Simulation summary

[ωB97M-V/SMD//B3LYP-D4] earliest transition state on the aqueous H2O2 oxidation path of the Ga-P bond of the GaP cluster Ga(OH)2(H2O)-PH2, no further explicit waters, etchant at 1 mol/L, multistep oxidation; at this point: Ga-O forms, Ga-O breaks and H transfer: Wiberg bond index of the Ga–P bond to the leaving group = 0.97, IAO charge on the central Ga atom = 1.09 e, leaving-phosphorus IAO charge = -0.19 e, Ga-O Wiberg bond order (forming bond) = 0.27